SrAu2O4 (space group I41/a), temperature: 300 by Boltzmann equation in the hybrid HSE06 -> average lattice thermal conductivity at 300 K from the Boltzmann transport equation (HSE06) 13.33 W/(m·K), κL along the lowest-κ direction at 300 K (HSE06, BTE) 12.10 W/(m·K), anisotropy factor κ_lat(max)/κ_lat(min) at T = 300 K from the BTE with the HSE06 hybrid functional 1.31, average phonon broadening relative to mode frequency at 300 K from the BTE with the HSE06 hybrid functional 1.02 %, relative coherence contribution to the lattice thermal conductivity at 300 K (BTE, HSE06) 1.72 %
Mn2GaPaO6 (space group R3) by r2SCAN -> maximum longitudinal piezoelectric strain coefficient 14.5 pC/N, highest longitudinal piezoelectric stress constant 1.70 C m⁻², largest thin-film transverse piezoelectric coefficient e31,f 0.78 C m⁻², dh 11.49 pC/N, lowest eigenvalue of the piezoelectric strain tensor d_3jk (field along polar axis 3) 1.3 pC/N, maximum shear-mode piezoelectric charge coefficient 26.8 pC/N
ZrNb3Al2C2 (space group P3m1) by r2SCAN -> mean atomic volume 15.2 Å³/atom
LaCuOTe (space group P4/nmm) by r2SCAN -> high-frequency dielectric constant ε∞ (r2SCAN) 8.05
(100) Ca7Tl3O2 surface (space group Cmmm) by r²SCAN+rVV10 -> electron work function 3.07 eV
Co3GaGe2 (space group P6/mmm), pair: Ga Ge by PET-OMATPES, in a cluster expansion on structures that the potential relaxed and DFT didn't -> order–disorder transition temperature from an MLIP-based cluster expansion 1040 K, proportion of antisites at 1000 K predicted by a cluster expansion of machine learning interatomic potential energies 25.4 %, energy of ordering from the cluster expansion of a machine-learned force field 28 meV/atom
CdSi2O5 (space group Pbam), temperature: 300, mass of: Cd, mass: 40.1 by Boltzmann equation in the hybrid HSE06, with Cd's mass set to 40.1 -> average κL at 300 K (HSE06 BTE, one element's mass modified) 10.00 W/(m·K), maximum directional κ_lat at T = 300 K from the phonon BTE with HSE06 force constants and an artificial mass for one element 12.86 W/(m·K), lattice thermal conductivity along the least conductive direction at 300 K (BTE, HSE06, atomic mass of one element changed) 7.59 W/(m·K), lattice thermal conductivity anisotropy ratio κ_max/κ_min at 300 K (BTE, HSE06, one element's mass changed) 1.69, average κL without isotope scattering at 300 K (HSE06 BTE, one element's mass modified) 10.10 W/(m·K), phonon ⟨Γ/ω⟩ at 300 K (HSE06, BTE, modified mass for one element) 1.48 %
(101) orthorhombic Y3Ge5 surface by r2SCAN -> surface energy 0.86 J/m^2
Cd3TeSe2 (space group P3m1), (10-11) surface by r²SCAN+rVV10 -> surface energy 0.47 J/m^2
Ho5Pt2Bi (space group I4/mcm) by r²SCAN+rVV10, from the optical spectrum -> free-carrier plasma frequency ωp 2.07 eV
Pb2P2Se6 (lead hexaselenohypodiphosphate) (space group P21/c), (011) surface plane by r²SCAN+rVV10 -> surface energy 0.27 J/m^2
BeO (beryllia) (space group P42/mnm) by HSE06 -> theoretical minimum direct energy gap 9.13 eV; vs lab value: BeO (P63mc): band gap = 10.6 eV